First-principles data

compound, space group, method, result
Ru2Rh3Pt, Cmcm, r²SCAN, worst-axis ρ_0λ 9.87 ×10⁻¹⁶ Ω m²
SnTaS2, P6_3/mmc, r²SCAN, "free-carrier plasma frequency 4.34 eV; rms electron group velocity at E_F 8.27 ×10⁵ m/s; product of resistivity and mean free path 25.3 ×10⁻¹⁶ Ω m²; ω_p,min 2.54 eV; ω_p,max 5.00 eV; resistivity × MFP along the best axis 19.3 ×10⁻¹⁶ Ω m²"
HfRuAl3, Pm-3m, r²SCAN, Ru–Al nearest-neighbor distance 2.59 Å; Al–Al nearest-neighbor distance 2.66 Å; Hf–Al nearest-neighbor distance 2.85 Å
LaAuTeS, Pbcm, r²SCAN+rVV10, electric field gradient V_zz at S 4.50 ×10²¹ V/m²; asymmetry parameter η of the S EFG tensor 0.16; magnitude of C_Q(S) 7.55 MHz; highest NQR transition frequency for S 3.79 MHz